Simulation summary

formula, case, theory, remark, result
W(C₂H₄)Br₄* dissociation into WBr₄* and C₂H₄* on W(110), -, harmonic transition-state theory on r²SCAN+rVV10//rev-vdW-DF2, "the same calculation in rev-vdW-DF2 missed its lab check on barriers; only an estimate, as no saddle converged; a reactant or product has no intact minimum", "log10 of the reverse rate coefficient in s⁻¹ per surface site at 300 °C, for unit coverages of the reacting species 1.9"
elementary step SiH₂Cl₂* + * → SiHCl₂* + H* on tetragonal WSi₂(112) with Si termination, -, harmonic transition-state theory on RPBE//rev-vdW-DF2, -, "log10 of the reverse rate coefficient in s⁻¹ per surface site at 300 °C, for unit coverages of the reacting species -0.2; log10 of the reaction probability per incident gas molecule at 300 °C -7.8"
the reaction SiH3OH* → SiH2OH* + H* on Ru(10-15), -, harmonic transition-state theory on RPBE//rev-vdW-DF2, "a bond is so stretched that an adsorbate may be little more than its pieces; it probably has a faster way to split; no saddle, as the path falls straight to the products; a reactant or product has no intact minimum", "log10 of the reverse rate coefficient in s⁻¹ per surface site at 300 °C, for unit coverages of the reacting species 10.7"
elementary step AlH₂* + * → AlH* + H* on Rh(111), -, harmonic transition-state theory on optB88-vdW//rev-vdW-DF2, the same calculation in rev-vdW-DF2 missed its lab check on barriers, "log10 of the reverse rate coefficient in s⁻¹ per surface site at 300 °C, for unit coverages of the reacting species 12.8"
surface reaction SiCl₃I* → SiCl₂I* + Cl* on the Si-terminated IrSi(011) surface (axes b < a < c), -, harmonic transition-state theory on RPBE//rev-vdW-DF2, further bonds break past the saddle, "log10 of the reverse rate coefficient in s⁻¹ per surface site at 300 °C, for unit coverages of the reacting species -8.6; log10 of the reaction probability per incident gas molecule at 300 °C -15.4"
surface reaction RhCl₃(ads) + Al(ads) → RhCl₂(ads) + AlCl(ads) on Al/Rh-terminated RhAl(110), -, harmonic transition-state theory on optB88-vdW//rev-vdW-DF2, the same calculation in rev-vdW-DF2 missed its lab check on barriers; no saddle was found on the path, "log10 of the reverse rate coefficient in s⁻¹ per surface site at 300 °C, for unit coverages of the reacting species -2.2"
reaction TiI4* + Si* → TiI3* + SiI* on Si-terminated C54-TiSi2(111), -, harmonic transition-state theory on optB88-vdW//rev-vdW-DF2, the same calculation in rev-vdW-DF2 missed its lab check on barriers, "log10 of the reverse rate coefficient in s⁻¹ per surface site at 300 °C, for unit coverages of the reacting species 6.5"
Al(CH₃)₂Cl* + TiCl₄* → Al(CH₃)₂Cl₂* + TiCl₃* step on the (110) surface of Al₃Ti with Al termination, -, harmonic transition-state theory on r²SCAN+rVV10//rev-vdW-DF2, "the same calculation in rev-vdW-DF2 missed its lab check on barriers; may include the slab's own magnetism; close to its periodic image, so may depend on the cell's size", "log10 of the reverse rate coefficient in s⁻¹ per surface site at 300 °C, for unit coverages of the reacting species 2.6"
the reaction Ni(iPr-dad)2* + O* → Ni(CH3CH(CH3)NCHCHNC(CH3)CH3)(iPr-dad)* + OH* on Ni(111), "iPr-dad: 1,4-diisopropyl-1,4-diazabutadiene", harmonic transition-state theory on rev-vdW-DF2, this method missed its lab check on barriers, "log10 of the reverse rate coefficient in s⁻¹ per surface site at 300 °C, for unit coverages of the reacting species -0.7"
decomposition of surface-bound MoCl₅ to surface-bound MoCl₄ and Cl on Mo(110) with 10.7 coadsorbed O atoms per nm², A = 1.12 nm², harmonic transition-state theory on optB88-vdW//rev-vdW-DF2, "the same calculation in rev-vdW-DF2 missed its lab check on clean surfaces' barriers; it may split as it lands; a ligand has nearly left the adsorbed molecule; the layer has a lower arrangement that the search missed; the layer rearranges into a higher form than its reference, and a lower one may exist; further bonds break past the saddle", "log10 of the reverse rate coefficient in s⁻¹ per surface site at 300 °C, for unit coverages of the reacting species -5.0"
the reaction SiH2(CH3)2* → SiH(CH3)2* + H* on Ir(111), -, harmonic transition-state theory on optB88-vdW//rev-vdW-DF2, "the same calculation in rev-vdW-DF2 missed its lab check on barriers; it probably has a faster way to split; no saddle, as the path falls straight to the products; a reactant or product has no intact minimum", "log10 of the reverse rate coefficient in s⁻¹ per surface site at 300 °C, for unit coverages of the reacting species 1.2"
reaction Ru(cyclo[C(CHCH3)CHCHCHCH])* → Ru* + cyclo[C(CHCH3)CHCHCHCH]* on Al-terminated RuAl(100) precovered with 7.4 Al per nm², A = 1.07 nm², harmonic transition-state theory on r²SCAN+rVV10//rev-vdW-DF2, "the same calculation in rev-vdW-DF2 missed its lab check on clean surfaces' barriers; an adsorbed state may be short-lived; a lower path, on which other bonds change too, may exist; only an estimate, as no saddle converged", "log10 of the reverse rate coefficient in s⁻¹ per surface site at 300 °C, for unit coverages of the reacting species 4.0"
Al(CH₃)₂ClI* + ScI₂* → Al(CH₃)ClI* + Sc(CH₃)I₂* step on the (111) surface of Al₃Sc with mixed Al/Sc termination, -, harmonic transition-state theory on r²SCAN+rVV10//rev-vdW-DF2, "the same calculation in rev-vdW-DF2 missed its lab check on barriers; close to its periodic image, so may depend on the cell's size; the barrier may be too low, as DFT didn't follow the whole path; only an estimate, as no saddle converged", "log10 of the reverse rate coefficient in s⁻¹ per surface site at 300 °C, for unit coverages of the reacting species -2.1"
dissociation of adsorbed Hf(NH₂)I₂ into adsorbed Hf(NH₂)I and I on the Hf/N-terminated HfN(100) surface, -, harmonic transition-state theory on RPBE//rev-vdW-DF2, the program warned about an electronic state, "log10 of the reverse rate coefficient in s⁻¹ per surface site at 300 °C, for unit coverages of the reacting species 9.2"
reaction cyclo[CH(Si)CHCHCHCH]* → (Cp)* + Si* on Si-terminated tetragonal MoSi2(112), -, harmonic transition-state theory on rev-vdW-DF2, this method missed its lab check on barriers; the surface itself rearranges, "log10 of the reverse rate coefficient in s⁻¹ per surface site at 300 °C, for unit coverages of the reacting species 9.7"
the reaction CuI* + B* → Cu* + BI* on Cu(111), -, harmonic transition-state theory on optB88-vdW//rev-vdW-DF2, "the same calculation in rev-vdW-DF2 missed its lab check on barriers; the saddle is only one stage's, and another may be higher; DFT didn't follow the whole path", "log10 of the reverse rate coefficient in s⁻¹ per surface site at 300 °C, for unit coverages of the reacting species 10.3"
decomposition of adsorbed Mo(NH₂)(CO)₃ to adsorbed Mo(NH₂)(CO)₂ and CO over the Mo/N-terminated (001) surface of β-Mo₂N, -, harmonic transition-state theory on optB88-vdW//rev-vdW-DF2, the same calculation in rev-vdW-DF2 missed its lab check on barriers; the surface itself rearranges, "log10 of the reverse rate coefficient in s⁻¹ per surface site at 300 °C, for unit coverages of the reacting species 4.2"
Al(C₂H₅)₃(ads) + TiBr₄(ads) → Al(C₂H₅)₃Br(ads) + TiBr₃(ads) on Al-terminated γ-TiAl(110), -, harmonic transition-state theory on r²SCAN+rVV10//rev-vdW-DF2, "the same calculation in rev-vdW-DF2 missed its lab check on barriers; the energy of spin polarization is rev-vdW-DF2's; the saddle is only one stage's, and another may be higher; DFT didn't follow the whole path; the slab's lower magnetic state isn't used", "log10 of the reverse rate coefficient in s⁻¹ per surface site at 300 °C, for unit coverages of the reacting species 10.0"
the reaction CH3N(C)CH2CH2N(CH)CH3* → CH3N(C)CH2CH2N(C)CH3* + H* on Al/Co-terminated CoAl(110), -, harmonic transition-state theory on RPBE//rev-vdW-DF2, no saddle was found on the path, "log10 of the reverse rate coefficient in s⁻¹ per surface site at 300 °C, for unit coverages of the reacting species 2.8"
reaction HF* + O* → OH* + F* on Co(0001), -, harmonic transition-state theory on RPBE//rev-vdW-DF2, -, "log10 of the reverse rate coefficient in s⁻¹ per surface site at 300 °C, for unit coverages of the reacting species 10.2"
CH₄* → CH₃* + H* on Al-precovered Al/Ni-terminated NiAl(110) (12.8 Al/nm²), A = 0.94 nm², harmonic transition-state theory on r²SCAN+rVV10//rev-vdW-DF2, the same calculation in rev-vdW-DF2 missed its lab check on clean surfaces' barriers; the surface itself rearranges, "log10 of the reverse rate coefficient in s⁻¹ per surface site at 300 °C, for unit coverages of the reacting species 0.7"
surface reaction SiClI₂* → SiClI* + I* on the Si-terminated PtSi(011) surface (axes b < a < c), -, harmonic transition-state theory on r²SCAN+rVV10//rev-vdW-DF2, the same calculation in rev-vdW-DF2 missed its lab check on barriers; further bonds break past the saddle, "log10 of the reverse rate coefficient in s⁻¹ per surface site at 300 °C, for unit coverages of the reacting species 10.8"
reaction of adsorbed RhF₂ with adsorbed H to form adsorbed RhF and HF on silicon-terminated RhSi(011) (MnP-type structure with b < a < c), -, harmonic transition-state theory on optB88-vdW//rev-vdW-DF2, "the same calculation in rev-vdW-DF2 missed its lab check on barriers; a bond is so stretched that an adsorbate may be little more than its pieces; the saddle is only one stage's, and another may be higher; DFT didn't follow the whole path; a reactant or product has no intact minimum", "log10 of the reverse rate coefficient in s⁻¹ per surface site at 300 °C, for unit coverages of the reacting species 9.5"
decomposition of surface-bound CHNH₂ to surface-bound NH₂ and CH on silicon-terminated TaSi₂(101̄2), -, harmonic transition-state theory on optB88-vdW//rev-vdW-DF2, the same calculation in rev-vdW-DF2 missed its lab check on barriers, "log10 of the reverse rate coefficient in s⁻¹ per surface site at 300 °C, for unit coverages of the reacting species -6.6"
reaction dmap* → CH3N(CH3)CH2CH(CH2)O* + H* on Al-terminated θ-CuAl2(001), dmap: 1-dimethylamino-2-propoxide, harmonic transition-state theory on optB88-vdW//rev-vdW-DF2, the same calculation in rev-vdW-DF2 missed its lab check on barriers; the surface itself rearranges, "log10 of the reverse rate coefficient in s⁻¹ per surface site at 300 °C, for unit coverages of the reacting species 0.5"
conversion of Ta(NH₂)Br₄* to Ta(HBr)(NH)Br₃* on N-terminated ε-TaN(101̄1), -, harmonic transition-state theory on RPBE//rev-vdW-DF2, "only an estimate, as no saddle converged; a reactant or product has no intact minimum", "300 °C reverse rate constant, log10(k/s⁻¹) 11.3"
Ta(CH₃)₃Cl₂* + Al(CH₃)₃* → Al(CH₃)₃Cl* + Ta(CH₃)₃Cl* step on the (110) surface of Al₃Ta with Al termination, -, harmonic transition-state theory on RPBE//rev-vdW-DF2, DFT didn't follow the whole path, "log10 of the reverse rate coefficient in s⁻¹ per surface site at 300 °C, for unit coverages of the reacting species -2.3"
NH₃* + I* → NH₂* + HI* step on the (100) surface of TiN with mixed N/Ti termination, -, harmonic transition-state theory on rev-vdW-DF2, this method missed its lab check on barriers, "log10 of the reverse rate coefficient in s⁻¹ per surface site at 300 °C, for unit coverages of the reacting species 12.7"
reaction NH₃* + F* → NH₂* + HF* on Si-terminated NiSi₂(111), -, harmonic transition-state theory on RPBE//rev-vdW-DF2, a lower minimum than the products' lies just after the saddle; no saddle was found on the path, "log10 of the reverse rate coefficient in s⁻¹ per surface site at 300 °C, for unit coverages of the reacting species 13.0"